DFT results

delafossite CuRhO₂ by r2SCANh -> formation energy -0.9 eV/atom
LiPt₄InBi₃ (P6̄m2, no. 187) by r2SCAN -> formation energy -0.4 eV/atom
Ir₃Bi₂SeS (R3m, no. 160) by r2SCAN -> formation energy 0.0 eV/atom
FeSi (Pm3̄m, no. 221) by r2SCAN -> formation energy -0.3 eV/atom; vs expt.: FeSi (P213): formation enthalpy -19.2 kcal/mol, or -0.416 eV/atom (298 K, listed as formation energy)
Hf3TiN4 (R-3m) by r2SCAN -> formation energy -1.9 eV/atom
Sr2RhCd (P21/m) by r2SCAN -> formation energy -0.3 eV/atom
BONH2 (P21/m) by HSE06+D3 -> formation energy -1.2 eV/atom
NaAl₄W₃Re₄O₂₇ (Pc, no. 7) by r2SCAN -> formation energy -2.3 eV/atom
Cu₂Be₄SiO₈ (P4₂/mcm, no. 132) by r2SCAN+U -> formation energy -2.4 eV/atom
Na₂Ca₅Si₄S₈ (P3̄m1, no. 164) by r2SCAN+rVV10 -> formation energy -1.6 eV/atom
Ge2TeI2 (R-3m) by r2SCAN+rVV10 -> formation energy -0.2 eV/atom
Sb2S5 (P21) by r2SCAN+rVV10 -> formation energy -0.2 eV/atom
CuIn₃Se₅ (P1, no. 1) by r2SCAN+rVV10 -> formation energy -0.6 eV/atom
GaAlSi₂As₂ (Pmn2₁, no. 31) by r2SCAN+rVV10 -> formation energy -0.3 eV/atom
LiYB₄ (Cmmm, no. 65) by r2SCAN -> formation energy -0.5 eV/atom
AgAlSi2AsP3 (P1) by r2SCAN -> formation energy -0.3 eV/atom